surface reaction CH<sub>3</sub>NH<sub>2</sub>_ads → CH<sub>3</sub>_ads + NH<sub>2</sub>_ads over Cu(111) | harmonic transition-state theory on RPBE//rev-vdW-DF2 | decadic logarithm of the forward rate coefficient in s⁻¹ at 200 °C: -10.8 | decadic logarithm of the forward rate coefficient in s⁻¹ at 300 °C: -6.5 | decadic logarithm of the forward rate coefficient in s⁻¹ at 400 °C: -3.5 | log10 of the backward rate constant in site⁻¹ s⁻¹ at 300 °C and unit coverages: 0.8 | base-10 logarithm of the reactive sticking coefficient at 300 °C: -21.7
interstitial hydrogen in amorphous gallium zinc oxide (Ga:Zn = 1:2), 156-atom cell, configuration 3 | DD-PBE0 (remark: a learned potential made the glass; not checked against measurements) | E<sub>CBM</sub> − ε(+1/-1) for the lowest-energy site at each q (hydride only at q = -1): -0.05 eV | E<sub>C</sub> − ε(+1/-1) with each charge state at its lowest-energy site: -0.05 eV
4H-SiC, Co substituting for Si, h configuration on the Si sublattice, M(q = -1) = 4 μ_B, M(q = -2) = 3 μ_B | HISS (remark: the spin is unsure; this method missed its lab check) | (-2/-1) CTL above the VBM: 1.95 eV | (-2/-1) CTL below the CBM: 1.73 eV
F⁻ + TiF<sub>3</sub>(PH<sub>3</sub>)⁺ ion-pair channel of gas-phase TiF<sub>4</sub>(PH<sub>3</sub>) under electron impact | B2GP-PLYP-D3(BJ)//ωB97X-D3(BJ) (remark: not checked against measurements) | thermochemical onset at 0 K: 9.37 eV
Ta<sub>3</sub>N<sub>5</sub> in the amorphous state, one H2O molecule, energetically preferred site in one glass model, centered 2.05 Å from the nearest atom of the unperturbed network, closest approach H–N at 1.62 Å | r2SCAN on r2SCAN+rVV10 geometries (remark: not checked against measurements; a learned potential made the glass; bonds of the glass change; for the intact gas, which may also react with the glass) | E(host + dissolved gas) − E(host) − E(free gas): -0.34 eV
anatase TiO2 with 1 Si for Ti in 8 formula units, (001) film at -2% biaxial strain, space group P-42m, the ideal anatase cell's axes a ≤ b | PBEsol (remark: the same calculation in r2SCAN+rVV10 missed its lab check; r2SCAN+rVV10 missed a lab check of how strain shifts anatase's soft mode) | soft-mode frequency ω<sub>s</sub> in the a direction: 268 cm^-1 | soft-mode wavenumber along b: 268 cm^-1 | c-axis soft-mode frequency: 233 cm^-1 | soft-mode dielectric strength normalised to the sum over all polar phonons (E ∥ a): 0.23 | soft-mode share of the b-axis lattice permittivity: 0.23 | relative weight of the soft mode in the phonon part of the permittivity (E ∥ c): 0.11
β-Ga2O3 (C2/m), S on O's site, on the 4i site with 3 Ga neighbours at a mean 1.91 Å | HSE06 (remark: an unsure finite-size correction; the host's gap may be too narrow) | (+2/+6) CTL above the VBM: 1.34 eV | (+2/+6) CTL below the CBM: 2.89 eV
dissociative electron attachment to gas-phase SeH(SH) yielding Se(SH)⁻ + H | B2GP-PLYP-D3(BJ)//ωB97X-D3(BJ) (remark: not checked against measurements) | thermochemical onset at 0 K: 0.85 eV
Ge(110):H (1 H per top Ge), etch step (*Ge)(*GeH)2GeH + MeOH(g) → (*Ge)(*GeH)2Ge(OCH3) + H2(g) (MeOH replacing H), simulation cell of 1.36 nm² | HSE06-D3(BJ)//r2SCAN+rVV10 with a CCSD(T) cluster correction (remark: not checked against measurements) | adsorption energy of the pre-reaction complex (negative if exothermic): -0.21 eV | ΔE<sub>rxn</sub> with reactants and products at infinite separation: -0.10 eV | final-state energy relative to the separated reactants (products still adsorbed): -0.15 eV | desorption energy of the gas-phase product: 0.06 eV
Ir (fcc) sigma-7 (321)[-111] symmetric tilt grain boundary with Si solute, most compressed Ir substitutional site, solute coverage 1/0.83 nm⁻² | r2SCAN (remark: this method missed its lab check) | energy change on moving the solute from a substitutional site in bulk Ir to the segregation site: 0.02 eV
single hydrogen atom at an oxygen vacancy site in amorphous In-Ga-Zn oxide, cation ratio In:Ga:Zn = 1:2:1, one H–Ga bond (1.59 Å) and one H–Zn bond (1.78 Å), first O neighbour of H at 2.15 Å, defect in the 0 charge state | r2SCAN (remark: a learned potential made the glass) | Bader charge of H: -0.50 e
HfCl<sub>4</sub> on a free-standing MoS<sub>2</sub> monolayer, intact molecule, surface coverage 0.72 nm^-2 | r2SCAN+rVV10 | closest nonbonded contact between adsorbate Hf and surface S: 3.90 angstrom | largest change in Hf-Cl bond length on adsorption: 0.004 angstrom
the reaction CF3* → CF2* + F* on Ru(0001) | harmonic transition-state theory on rev-vdW-DF2 (remark: this method missed its lab check on barriers) | decadic logarithm of the forward rate coefficient in s⁻¹ at 200 °C: 11.8 | decadic logarithm of the forward rate coefficient in s⁻¹ at 300 °C: 12.0 | decadic logarithm of the forward rate coefficient in s⁻¹ at 400 °C: 12.1 | log10 of the backward rate constant in site⁻¹ s⁻¹ at 300 °C and unit coverages: 6.7
wurtzite GaN alloyed with Zn and Si at 16.7% and 16.7% of the cation sites, respectively, (0001) film, in-plane biaxial strain 0%, a single quasi-random Ga<sub>32</sub>Zn<sub>8</sub>Si<sub>8</sub>N<sub>48</sub> configuration | PBEsol (remark: the same calculation in HSE06 missed its lab check) | calculated band gap (counting any defect levels): 1.29 eV
N on S's site in free-standing monolayer WS2 (2H) under 2% biaxial compression | rev-vdW-DF2 (remark: not checked against measurements) | E<sub>f</sub>(q=0), references N<sub>2</sub> gas and α-S: 1.51 eV
BuOH adsorbed on dried amorphous SiO2, with strained, exposed Si and 1.4 free OH per nm², intact molecule, surface coverage 0.69 nm^-2 | HSE06-D3//r2SCAN+rVV10 (remark: the same calculation in r2SCAN+rVV10 missed its lab check; one small patch, and a learned potential made the glass; the surface is metastable, as it has a lower form) | adsorption energy, defined as E(adsorbate/surface) − E(surface) − E(free adsorbate): -1.59 eV
diamond cubic Si, Os interstitial, charge -1, spin 1/2, about D2d symmetry, nucleus: Si with 4 Si at 2.35 to 2.38 Å and 1 Os at 2.70 Å, 2.7 Å from the atom with the most spin, mean of 4 alike | DD-PBE0 on HSE06 geometries (remark: rough, as it's sensitive to the k-mesh; the isotropic part lacks core polarization) | Fermi-contact hyperfine coupling a for silicon-29: 9.09 MHz | anisotropic part b of the silicon-29 hyperfine interaction (where A∥ = a + 2b): 0.51 MHz
monoclinic HfO<sub>2</sub>, Ta substituting for Hf, net magnetization 1 μB (q = 0), 2 μB (q = -1) | HSE06 | (-1/0) CTL above the VBM: 5.19 eV | (-1/0) CTL below the CBM: 0.53 eV
initially adsorbate-free monoclinic ZrO<sub>2</sub>(-111) after uptake of 6.8 HCl per nm², surface area of 1.33 nm² per cell | RPBE//r2SCAN+rVV10 (remark: a rebuilt layer, which a real surface needn't reach) | vacuum level offset between the modified and unmodified surfaces (modified minus unmodified), referenced to the bulk-like region of the slab: 1.62 eV
Y-doped wurtzite AlN with Y on 33.3% of cation sites, (0001) film, in-plane biaxial strain -3%, a single quasi-random Al<sub>32</sub>Y<sub>16</sub>N<sub>48</sub> configuration | LDA (remark: not checked against measurements) | stiffened longitudinal acoustic velocity along c: 8.27 km/s
aqueous cleavage of the Si-O bond of Si(CH3)-O at a corner of the cage Si4O6, whose other corners bear H (a cluster model of a low-k organosilicate) by H3PO4, 3 extra explicit H2O, [etchant] = 1 M, associative pathway | r2SCAN-D4/SMD//B3LYP-D4 (remark: this method missed its lab check) | ΔG‡(25 °C, largest rise from reactants or any earlier minimum): 62.4 kJ mol⁻¹ | log10(k<sub>Eyring</sub>/s⁻¹) per bond at 25 °C with 1 mol/L etchant: 1.9
the aqueous oxidation of the Ge-H bond of Ge(GeH3)2F-H (a cluster model of germanium) by H2O2, 3 further explicit waters, etchant at 1 mol/L, multistep oxidation | LC-ωPBE-D3(BJ)/SMD//B3LYP-D4 (remark: this method missed its lab check) | Gibbs free energy of the reactant complex relative to the separated reactants at 25 °C: 28.5 kJ mol⁻¹ | G<sub>rel</sub> of the intermediate (adduct, 25 °C, separated reactants as reference): 68.8 kJ mol⁻¹ | Gibbs free energy of TS2 (H–O bond formation, Ge–H and O–O bond cleavage) relative to the separated reactants at 25 °C: 164.3 kJ mol⁻¹ | Gibbs free energy of the product complex relative to the separated reactants at 25 °C: -358.7 kJ mol⁻¹
CCCC* → CCC* + C* on Si-terminated TiSi<sub>2</sub>(111) in the C54 structure | r2SCAN+rVV10//rev-vdW-DF2 (remark: the same calculation in rev-vdW-DF2 missed its lab check; the surface itself rearranges) | activation barrier relative to the adsorbed reactant: 1.12 eV
c-BN, C substituting for N, charge 0, spin 1/2, about C3v symmetry, nucleus: B with 4 N at 1.56 Å, 3.88 Å from the atom with the most spin, mean of 3 alike | HSE06 | e²qQ/h for ¹¹B: -0.08 MHz | Voronoi spin population of the atom: 0.004 electrons | site-projected net spin of p character (PAW sphere): 0.003 electrons
•Si≡(Ge,O,Si) dangling bond near the interface of the HfO<sub>2</sub>/SiO<sub>2</sub>/Si<sub>0.5</sub>Ge<sub>0.5</sub>(001) stack with the Si<sub>0.5</sub>Ge<sub>0.5</sub> strained to Si, 0.4 Å into the Si0.5Ge0.5 from interface 4, the lower (001) face of Si0.5Ge0.5 against SiO2, total charge +1, reaction: Si-H + H on an anion → bare Si + H2 | HSE06 (remark: one path at one site in one model; this method missed its lab check) | reverse energy barrier: 0.68 eV
Sn single atom + V_S(top) in free-standing 1T-HfS<sub>2</sub> monolayer, landing site when arriving from above | r2SCAN+rVV10 | Bader charge of Sn: 0.39 e | d<sub>min</sub>(Sn–S): 2.69 angstrom | d<sub>min</sub>(Sn–Hf): 3.30 angstrom
PtAl (P213), free-standing 0.56 nm thick (111) film, 8 atomic layers, unlike faces with the top one Pt-terminated and cut 0.87 Å above the next Al layer, 300 K, current along [1-21] | PBEsol on rescaled r2SCAN geometries (remark: not checked against measurements) | ballistic electrical conductance per unit width with a rigid -0.2 eV shift of the Fermi level: 3.54 G₀/nm | ballistic electrical conductance per unit width with a rigid -0.1 eV shift of the Fermi level: 3.82 G₀/nm | ballistic electrical conductance per unit width with a rigid +0.1 eV shift of the Fermi level: 2.40 G₀/nm | ballistic electrical conductance per unit width with a rigid +0.2 eV shift of the Fermi level: 2.55 G₀/nm
Mo(NH<sub>2</sub>)Br_ads → MoBr_ads + NH<sub>2</sub>_ads on Mo<sub>2</sub>N(001) (β phase, Mo/N surface termination) | optB88-vdW//rev-vdW-DF2 (remark: this method puts whole depositions too far uphill; the program warned about an electronic state) | Δ<sub>r</sub>E for separately adsorbed species: 0.74 eV
W2N (I41/amd), Ta migration by the interstitial mechanism | PBEsol on r2SCAN geometries (remark: not checked against measurements; the host's order may not be its lowest; a lower path may be missing) | energy barrier for migration parallel to [100]: 1.16 eV | 3D migration barrier: 1.73 eV | E<sub>sol</sub> of Ta at the highest saddle point (μ_Ta = E<sub>bulk</sub>): 8.76 eV | E<sub>m</sub> for the direct interstitial mechanism, solute never residing on a host site: 0.74 eV
bare NiSi(010), in the setting Pnma, whose b is the shortest axis, Cl atom (bonded to Sn, and to Si of the surface; one of 2 alike) of intact adsorbed SnCl4, coverage 0.89 per nm² | RPBE ΔSCF on r2SCAN+rVV10 geometries (remark: not checked against measurements; the thin slab distorts; the surface is metastable, as it has a lower form; partly dissociated, with a bond stretched by over 18%; at best metastable, as a reacted form is lower) | Cl 2p3/2 binding energy shift relative to Cl bonded to Sn in gas-phase SnCl<sub>4</sub> (work function of the adsorbate-free surface added): -2.62 eV
ScAgSn (P-62m), r2SCAN structure | HSE06 | ρλ along the a axis at constant λ: 101 ×10⁻¹⁶ Ω m² | (ρ₀λ)_c, constant mean free path: 47.8 ×10⁻¹⁶ Ω m² | constant-mean-free-path ρλ (harmonic mean over the three principal axes): 73.7 ×10⁻¹⁶ Ω m²
gaseous Co(acac)2⁺, quintet, cation of: bis(acetylacetonato)cobalt | ωB97X-D3(BJ) | charge on the Co atom from Hirshfeld population analysis (HPA): 0.65 e | Hirshfeld charge on each acetylacetonato ligand: 0.17 e | Hirshfeld spin population on the Co atom: 3.08 | Hirshfeld spin population on each acetylacetonato ligand: 0.46